First-principles data

With HISS, we obtain for an O dangling bond backed by one Si near the amorphous SiO2/monolayer MoS2 interface (1.1 Å into the amorphous SiO2 from interface 1) (remark: one site in one model; shallow levels aren't counted; includes a wider rearrangement of the stack; a charge that is stable in HSE06 wasn't tried in r2SCAN; the defect moves or rebonds away from this site) a stable defect charge at EF = EV of 1L-MoS2 of 1 e and a stable charge state with the Fermi level at the conduction band minimum of monolayer MoS2 of -1 e.